| Crystal | Symmetry | Functional | Result |
|---|---|---|---|
| tetragonal Pd<sub>12</sub>CuAg<sub>3</sub> | P4/mmm, #123 | DFT-r2SCAN | mean atoms-in-molecules (AIM) charge on Pd -0.07 e; mean atoms-in-molecules (AIM) charge on Cu 0.32 e; mean atoms-in-molecules (AIM) charge on Ag 0.16 e |
| Ta3W4Mo2 | P-3m1 | DFT-r2SCAN | mean atoms-in-molecules (AIM) charge on Ta 0.56 e; mean atoms-in-molecules (AIM) charge on W -0.42 e; mean atoms-in-molecules (AIM) charge on Mo 0.01 e |
| NaCl-type cerium monoarsenide | - | r²SCAN+rVV10 | mean atoms-in-molecules (AIM) charge on Ce 1.64 e; mean atoms-in-molecules (AIM) charge on As -1.64 e |
| SrMg9Ga2 | I41/amd | DFT-r2SCAN | mean atoms-in-molecules (AIM) charge on Sr 1.29 e; mean atoms-in-molecules (AIM) charge on Ga -3.89 e |
| orthorhombic Pd<sub>2</sub>PtGe | Fmmm, #69 | DFT-r2SCAN | mean atoms-in-molecules (AIM) charge on Pd -0.11 e; mean atoms-in-molecules (AIM) charge on Pt -0.46 e; mean atoms-in-molecules (AIM) charge on Ge 0.68 e |
| Zr4CoBi | P21/m | DFT-r2SCAN | mean atoms-in-molecules (AIM) charge on Zr 0.95 e; mean atoms-in-molecules (AIM) charge on Co -2.23 e; mean atoms-in-molecules (AIM) charge on Bi -1.57 e |
| triclinic SrAsS<sub>3</sub> | P1, #1 | r²SCAN+rVV10 | mean atoms-in-molecules (AIM) charge on Sr 1.57 e; mean atoms-in-molecules (AIM) charge on As 0.98 e; mean atoms-in-molecules (AIM) charge on S -0.85 e |
| monoclinic CuMgMn<sub>3</sub>O<sub>8</sub> | C2/m, #12 | r²SCAN+U | mean atoms-in-molecules (AIM) charge on Cu 1.28 e; mean atoms-in-molecules (AIM) charge on Mg 1.76 e; mean atoms-in-molecules (AIM) charge on Mn 1.98 e; mean atoms-in-molecules (AIM) charge on O -1.12 e |
| triclinic C<sub>9</sub>H<sub>10</sub>ClN<sub>3</sub>O | P-1, #2 | r²SCAN+rVV10 | mean atoms-in-molecules (AIM) charge on C 0.48 e; mean atoms-in-molecules (AIM) charge on H 0.10 e; mean atoms-in-molecules (AIM) charge on O -1.29 e; mean atoms-in-molecules (AIM) charge on N -1.28 e; mean atoms-in-molecules (AIM) charge on Cl -0.25 e |
| orthorhombic VRe<sub>2</sub>O<sub>9</sub> | Cmc2<sub>1</sub>, #36 | r²SCAN+U+rVV10 | mean atoms-in-molecules (AIM) charge on V 2.17 e; mean atoms-in-molecules (AIM) charge on Re 2.99 e; mean atoms-in-molecules (AIM) charge on O -0.90 e |
| monoclinic Ca<sub>3</sub>Th<sub>2</sub>HfAs<sub>6</sub> | C2/m, #12 | r²SCAN+rVV10 | mean atoms-in-molecules (AIM) charge on Ca 1.44 e; mean atoms-in-molecules (AIM) charge on Th 2.01 e; mean atoms-in-molecules (AIM) charge on Hf 1.91 e; mean atoms-in-molecules (AIM) charge on As -1.70 e |
| triclinic Ca<sub>2</sub>CrNb<sub>2</sub>O<sub>8</sub> | P-1, #2 | r²SCAN+U | mean atoms-in-molecules (AIM) charge on Ca 1.59 e; mean atoms-in-molecules (AIM) charge on Cr 1.54 e; mean atoms-in-molecules (AIM) charge on Nb 2.80 e; mean atoms-in-molecules (AIM) charge on O -1.29 e |